Simulation summary

formula; space group; theory; formation energy per atom [eV/atom]
LiO2 (lithium superoxide); Immm, orthorhombic; DFT (r2SCAN); -0.91
Tl8NpS6; R-3, rhombohedral; r2SCAN+rVV10; -0.71
NpAmO5; C2/c; DFT (r2SCAN); -2.96
BaCuMg2S4; Cmcm, orthorhombic; DFT (r2SCAN); -1.42
SnTa3Se6; P63/mcm, hexagonal; DFT (r2SCAN); -0.85
TlGe3Br7; C2/m, monoclinic; r2SCAN+rVV10; -0.57
InAl2Br8; C2/m; r2SCAN+rVV10; -1.10
UH2Cl2; R-3m, rhombohedral; r2SCAN+rVV10; -1.29
Ca2Au2Pb; P4/mbm; DFT (r2SCAN); -0.77
La2YRh4As3; P-4m2, tetragonal; DFT (r2SCAN); -1.08
K3Ce3TiSe8; R-3m; r2SCAN+rVV10; -1.82
Y6AuSb2; P-62m, hexagonal; r2SCAN+rVV10; -0.89
Hg3RuF6; P-31m, trigonal; DFT (r2SCAN); -1.52
Mg2Ag; P-62m, hexagonal; DFT (r2SCAN); -0.14
Sr5Ag4In; P4/mmm, tetragonal; DFT (r2SCAN); -0.29
Tl2CaOsO6; C2/m, monoclinic; DFT (r2SCAN); -1.50
CaPtH3; C2/c; DFT (r2SCAN); -0.65
WMoSe2S2; P-6m2, hexagonal; r2SCAN+rVV10; -0.82
Hf3Ni4Bi2Sb2; I-42m, tetragonal; DFT (r2SCAN); -0.53
Ta4Sb; I4/m, tetragonal; DFT (r2SCAN); -0.04
Ta2CrMn3; R-3m; DFT (r2SCAN); -0.06
FeU2S5; C2/c, monoclinic; DFT (r2SCAN); -1.51
Na2Fe2Br7; P1, triclinic; r2SCAN+U+rVV10; -1.05
EuAuIn; Pnma, orthorhombic; DFT (r2SCAN); -0.77
CeTcPO; P4/nmm, tetragonal; DFT (r2SCAN); -2.11
RbAgThCl6; P-31c, trigonal; r2SCAN+rVV10; -2.07
RbH2PO3S; Cm, monoclinic; DFT (r2SCAN); -1.63
NaTlCl3; R3; r2SCAN+rVV10; -1.47
Co4Zn5; I4/mmm; DFT (r2SCAN); 0.00
Sc6MgPt5; Immm; DFT (r2SCAN); -1.13
CaPd6Sn4; P-6m2; DFT (r2SCAN); -0.61
LaRhGa2; P21/m; DFT (r2SCAN); -0.81